{"formula": "WMo3O12", "sg": "Pm", "case": "+2% uniaxial strain along [100]", "xc": "rVV10", "calculated E_gap [eV]": 1.81}
{"formula": "LuFe₄P₁₂", "sg": "Im3̄", "xc": "LDA", "calculated E_gap [eV]": 0.00}
{"formula": "Sc₄O₃Se₃", "sg": "P2/m", "xc": "PBE", "calculated minimum vertical band gap [eV]": 0.394}
{"formula": "SrCaSn2O6", "sg": "Imm2", "xc": "r2SCAN", "calculated E_gap [eV]": 2.78}
{"formula": "B2 CoAl", "sg": "Pm-3m", "case": "-1% biaxial strain in the (001) plane", "xc": "PET-OMat-S (machine-learned potential)", "remark": "without LO-TO splitting", "ω_max(Γ) [cm⁻¹]": 332}
{"formula": "W₂MoO₉", "sg": "Cmmm", "xc": "PBEsol", "remark": "doubtful: the gap is so narrow that the bands may be inverted", "conduction-band effective mass [m_0]": 0.23}
{"formula": "Cu₂ScGaO₄", "sg": "P3̄m1", "xc": "AM05", "remark": "doubtful", "hole eff. mass (directional harmonic avg.) [m_0]": 1.062}
{"formula": "scandium tantalate (ScTaO₄)", "sg": "Cmmm", "xc": "PBE", "remark": "doubtful", "conduction-band effective mass [m_0]": 0.88}
{"formula": "SnSiC₂", "sg": "P4̄m2", "case": "+3% biaxial strain in the (110) plane", "xc": "MACE-MPA-0 (machine-learned potential)", "mean atomic volume [Å³/atom]": 13.7}
{"formula": "Au₄InBi", "sg": "R3", "xc": "PBEsol", "mean atomic volume [Å³/atom]": 20.1}
{"formula": "In₄Se₃S", "sg": "P3m1", "xc": "PBE+D3(BJ)", "hole eff. mass (directional harmonic avg.) [m_0]": 0.153, "arithmetic mean of the Voigt and Reuss shear moduli [GPa]": 14.42, "E_VRH [GPa]": 36.82, "C11 [GPa]": 64.39, "C12 [GPa]": 21.55}
{"formula": "Zn₂SSe", "sg": "Cm", "xc": "HSE06@PBE", "calculated E_gap [eV]": 2.79}